First-principles data

[ωB97X-D3(BJ)] an intermediate of the gas-phase ligand exchange WH(O)2Cl + BH3 → WH2(O)2 + BH2Cl, singlet, with both the old and the new bonds: distance between the W and Cl atoms whose bond is broken in the reaction = 2.43 Å, Mayer bond order for the tungsten–chlorine bond that undergoes cleavage in the reaction = 0.59, distance between the B and H atoms whose bond is broken in the reaction = 1.24 Å, Mayer bond order for the boron–hydrogen bond that undergoes cleavage in the reaction = 0.78, W–H separation for the bond created by the reaction = 2.19 Å, MBO of the W–H bond that forms in the reaction = 0.17
[ωB97X-D3(BJ)] WO2ClF + HF → WO2F2 + HCl (gas-phase protonolysis): length of the first reactant's tungsten–chlorine bond undergoing reaction = 2.25 Å, first-reactant Mayer bond order for the W–Cl bond that undergoes reaction = 1.09, Hirshfeld partial charge on the W atom of the first reactant = 0.89 e, length of the reacting H–F bond in the second reactant = 0.93 Å, MBO(H–F) for the reacting bond in the second reactant = 0.97